{"compound": "K2Te2O5", "space_group": "P21/c", "method": "r2SCAN meta-GGA", "electron hopping barrier [eV]": 0.37}